GGA-PBEsol predicts that Fe6AlSnC2 in P4/mmm (P4/mmm order with 67% unlike pairs) has a V/N of 10.4 Å³ per atom.

GGA-PBEsol gives AgZnIn2 in #166 ((0001) biaxial strain, ε = -2.4%) a V/N of 19.4 Å³ per atom.

MACE-MPA-0 (machine-learned potential) predicts that CoCu3Al6 in P3m1 (-1.5% uniaxial strain along [1-100]) has a V/N of 14.3 Å³ per atom.

DFT-LDA predicts that Sb2STe2 in Cm has a V/N of 27.9 Å³ per atom.